fcc silver, Au_Ag, 1 out of 27 by PBEsol => substitution energy -0.2 eV
fcc nickel, Fe_Ni, 1 out of 27 by PBEsol => substitution energy -0.4 eV
ordered Ge0.4Si0.6 (Imm2, orthorhombic), Ga_Ge (site 2 of 4), 1 out of 12 by LDA (remark: doubtful: it includes the strain energy of another functional's geometry) => substitution energy 0.4 eV
YCo2Ge2 (I4/mmm, tetragonal), Ni_Co, 1 out of 10 by PET-OMat-S (machine-learned potential) => substitution energy -0.1 eV
SrPd2As2 (P2/m, monoclinic), Pt_Pd, 1 out of 12 by r²SCAN => substitution energy 0.2 eV
Pb3Sn2S2Se3 (Cm, monoclinic), Bi_Pb (site 1 of 3), 1 out of 9 by PBEsol (remark: doubtful) => substitution energy 0.8 eV
niobium phosphide (I4_1md, tetragonal), Ta_Nb, 1 out of 18 by PET-OMAD-S (machine-learned potential) => substitution energy 0.1 eV
TiW7 (P2/m, monoclinic), vanadium incorporated on the Ti sublattice, 1 out of 4 by PBE => substitution energy 0.0 eV
MgCd2Se3 (P2_1, monoclinic), Cu_Mg, 1 out of 4 by r²SCAN => substitution energy 3.2 eV
NbMoTi2Si4 (Pmm2, orthorhombic), Mn_Ti (next to 4 Mo and 6 Si), 1 out of 8 by PBEsol => substitution energy 0.9 eV
ZrSnS2Se2 (Pm), P substituting for Se (next to 2 Sn and 1 Zr), 1 in 8 by PBE+D3(BJ) => substitution energy 1.7 eV
ordered Ga0.5Al0.5 (Aem2, orthorhombic), Pb_Ga, 1 out of 16 by revPBE (remark: doubtful: it includes the strain energy of another functional's geometry) => substitution energy 0.6 eV
Lu2CoAl8 (Cmmm), La substituting for Lu, 1 in 6 by PBEsol => substitution energy 0.7 eV
MnPS3 (C2/m), Zn substituting for Mn, 1 in 6 by PET-OMat-S (machine-learned potential) (remark: doubtful: it includes the strain energy of another functional's geometry) => substitution energy -0.1 eV
NbMoSSe3 (P3m1), In substituting for Mo (next to 6 Se), 1 in 6 by rev-vdW-DF2 => substitution energy 3.8 eV
zinc blende gallium nitride, C_N, 1 out of 16 by MACE-MPA-0+D3(BJ) (machine-learned potential) => substitution energy 2.8 eV
AlNbO4 (Cmmm), F substituting for O (next to 1 Al and 2 Nb), 1 in 16 by SevenNet-0 (machine-learned potential) => substitution energy -0.6 eV
AlBSb2 (P3m1), Sn substituting for Sb (next to 1 Al and 3 B), 1 in 18 by PBEsol => substitution energy -0.2 eV
GaAl5N6 (R3, rhombohedral), Si_Al (site 3 of 3), 1 out of 20 by PBE => substitution energy 2.8 eV
Sn3CGe2 (P3m1, trigonal), Sb_Sn (next to 4 Ge), 1 out of 12 by PBE => substitution energy 0.2 eV
Ga2NbSbO8 (Cm, monoclinic), Si_Ga (site 2 of 2), 1 out of 8 by PET-OMat-S (machine-learned potential) => substitution energy -1.8 eV
ordered Ta0.25Nb0.75C (Pmm2, orthorhombic), Mo_Ta, 1 out of 4 by PET-OMAD-S (machine-learned potential) => substitution energy 1.2 eV
A7 antimony, Te_Sb, 1 out of 32 by PET-MAD-S 1.6 (machine-learned potential) => substitution energy 0.2 eV
ordered W0.75Mo0.25Si2 (Cmmm, orthorhombic), Al_Si (next to 1 Mo, 5 Si and 4 W), 1 out of 24 by PET-OMat-S (machine-learned potential) => substitution energy 0.1 eV